{"compound": "TlCuF3", "space_group": "I4/mcm", "method": "SevenNet-l3i5 (machine-learned potential)", "modulus of rigidity (Hill average) [GPa]": 14.96, "aggregate Young's modulus Y (VRH) [GPa]": 39.37, "c11 [GPa]": 45.51, "c12 [GPa]": 12.55, "c13 [GPa]": 39.90, "c33 [GPa]": 119.7}